Calculated properties

rev-vdW-DF2 with spin-orbit coupling run on bilayer of GaSe-type Ga2SeTe (Te-Ga-Ga-Se from the bottom) on SnSe2 in AbC BccB stacking, sites labeled bottom to top, uppercase for anions and lowercase for cations, strained to the same lattice parameter (remark: not checked against measurements; rough, as the gap is nearly or fully closed) finished: zone-center VBM energy with the top-side vacuum level set to zero = -5.135 eV, projected weight of the highest-energy valence band state on layer 1 from the bottom = 1 %, projected weight of the highest-energy valence band state on layer 2 from the bottom = 99 %, E_CBM(M) − E_vac (top side) = -5.443 eV, layer-projected weight of the conduction band minimum (CBM) on layer 1 from the bottom = 94 %, layer-projected weight of the conduction band minimum (CBM) on layer 2 from the bottom = 6 %
LDA run on an antiparallel bilayer of GaSe-type AlSe in AbbA BaaB stacking, sites lettered from the bottom, anions in capitals (remark: not checked against measurements) finished: VB edge position relative to E_vac on the upper side = -5.773 eV, conduction band minimum relative to the top vacuum level = -4.268 eV